a-InGaZnO4 (cooling rate 3 K/ps), O atom (neighbours Ga at 1.81 Å (which has 4 O), Zn at 1.93 Å (4 O), Ga at 1.95 Å (4 O); 2.59 Å from the defect) at interstitial H (charge -1; as H on metal; nearest metals Ga at 1.6 Å, Zn at 2.0 Å, Zn at 2.4 Å, Ga at 3.1 Å and Zn at 3.1 Å) by r2SCAN (remark: such values missed their lab check; a learned potential made the glass; usually not the lowest form at this charge) → ¹⁷O quadrupolar coupling constant C_Q 3.54 MHz, EFG asymmetry parameter η 0.81